pristine m-WO3(001), ordered monolayer of the carboxylic acid C3H6O2 (R-COOH → RCOO* + H*, R = ethyl, H* on a surface anion) / r2SCAN+rVV10 on rev-vdW-DF2 geometries (remark: not checked against measurements; a small difference, which magnifies errors; at one density or more, protons moved, so the layer isn't quite the equation's product) / reaction energy per added molecule (on going from 1.84 to 3.69 per nm², negative if favourable): -1.5 eV
zinc-blende SiGe, vacant Si site (Va_Si), an ordered alloy, charge +1, spin 1/2, about C3v symmetry, nucleus: Si with 4 Ge at 2.40 Å, 4.68 Å from the atom with the most spin, mean of 3 alike / r2SCAN on HSE06 geometries (remark: sensitive to the k-mesh; the isotropic part lacks core polarization) / isotropic ²⁹Si hyperfine coupling a: 2.82 MHz / axial ²⁹Si hyperfine coupling b (A∥ = a + 2b): -0.41 MHz
gas-phase reaction WO2(NMe2)2 → WO2H(NMe2) + MeN=CH2 / PBE0-D3(BJ) / magnitude of the transition state's imaginary frequency: 254 cm-1 / C-H distance in the transition state (breaking bond): 1.777 Å / W-N distance in the transition state (breaking bond): 2.254 Å / W-H distance in the transition state (forming bond): 1.815 Å
B2 RuAl / RPA@PBEsol//rev-vdW-DF2 (remark: not checked against measurements) / formation energy: -0.67 eV/atom; vs experimental value: formation enthalpy -120 kJ/mol
cation-codoped polar orthorhombic ZrO2 containing Y (3.12% of cation sites) and V (3.12% of cation sites), fully relaxed (zero stress), one Zr30YVO64 SQS realization, single ferroelectric domain, Voigt axes 1 ∥ long lattice vector and 3 ∥ P counted from fluorite / LDA (remark: not checked against measurements) / elastic constant C44: 80 GPa / elastic constant C55: 82 GPa / elastic constant C66: 117 GPa
gaseous ZnCl2(NCMe)⁺, doublet, cation of: (acetonitrile)dichlorozinc / ωB97X-D3(BJ) / Hirshfeld charge on the Zn atom: 0.66 e / Hirshfeld charge on each Cl atom: -0.03 e / Hirshfeld charge on the acetonitrile ligand: 0.40 e / Hirshfeld spin population on the Zn atom: 0.01 / Hirshfeld spin population on each Cl atom: 0.49 / Hirshfeld spin population on the acetonitrile ligand: 0.00
gas-phase reaction Pt(CO)3(CNMe) → Pt(CO)3 + CNMe, CNMe: methyl isocyanide / a collision-limit estimate on ωB97M(2)//PBE0-D3(BJ) (remark: not checked against measurements) / log10 of an upper bound on the high-pressure rate constant in s⁻¹ (200 °C): 8.6 / log10 of an upper bound on the high-pressure rate constant in s⁻¹ (300 °C): 10.1 / log10 of an upper bound on the high-pressure rate constant in s⁻¹ (400 °C): 11.2
gas-phase reaction SnH3(vinyl) → SnH4 + C2H2 / ωB97M(2)//PBE0-D3(BJ) (remark: not checked against measurements) / activation enthalpy at 298 K (one step): 358.9 kJ/mol
(2×1) Si(100) with Cl on every dimer atom, one each, etch step (*Si)SiCl3 + HCl(g) → *SiH + SiCl4(g) (HCl breaking the last Si-Si back bond; once the site has reacted with 2 HCl), surface unit cell of 1.18 nm² / rev-vdW-DF2//r2SCAN+rVV10 (remark: not checked against measurements; includes the strain of a crowded layer; other bonds change too) / reaction energy (from the separated reactants to the separated products): -1.44 eV / reaction energy (from the separated reactants to the adsorbed products, before desorption): -1.82 eV / desorption energy of the gaseous product: 0.38 eV
AlMe3 adsorbed on β-Si3N4(0001) with 6.0 NH2 and 6.0 NH per nm², molecular adsorbate, areal density 0.67 nm⁻² / r2SCAN+rVV10 / shortest bond from adsorbate Al to surface N: 2.03 Å / largest change in Al-C bond length on adsorption: 0.036 Å
wurtzite Zn0.67Mg0.33O with S on 4.17% of the anion sites, stress-free, one quasi-random Zn32Mg16O46S2 cell, single domain / PBEsol (remark: not checked against measurements) / piezoelectric constant e33: 1.39 C/m² / piezoelectric constant e31: -0.62 C/m² / piezoelectric constant e15: -0.45 C/m² / piezoelectric constant e31,f of a clamped film: -1.36 C/m²
gas-phase complex formed between TiCl4 and (CH3)3CNH2 before protolysis releases HCl and leaves Ti((CH3)3CNH)Cl3, spin singlet / PW6B95-D3(BJ)//ωB97X-D3(BJ) (remark: not checked against measurements) / enthalpy at 298 K relative to the separated reactants: -66.7 kJ/mol
initially bare Ru(0001), after adsorbing 7.9 Br per nm², 0.76 nm² cell / rev-vdW-DF2//r2SCAN+rVV10 (remark: r2SCAN+rVV10 missed its lab check on level shifts) / work function: 5.11 eV / change in work function from the unmodified surface: -0.13 eV
Ir(111), with a quarter layer of O in fcc hollows (2×2), surface O atom (bonded to H and 2 Ir; donating an H bond to Br; 0.4 Å above the adsorbate-free surface's top heavy atom) beside reacted HBr (split into Br (on Ir) and H (on O)), coverage 0.98 per nm² / RPBE ΔSCF on r2SCAN+rVV10 geometries (remark: other products may be lower) / core-level O 1s binding energy (from the Fermi level, calibrated to one measured line): 530.55 eV
gas-phase electron-impact dissociative ionization WO2I + e⁻ → I⁺ + WO2 + 2e⁻ / ωB97M-V//ωB97X-D3(BJ) (remark: not checked against measurements; includes a large, rough spin-orbit shift; spin-contaminated) / thermochemical threshold energy at 0 K: 13.66 eV
tetragonal Li-Rh-Sn compound LiRhSn4 (space group No. 140), structure optimized with r2SCAN / PBEsol / mean Fermi velocity: 6.66 ×10⁵ m/s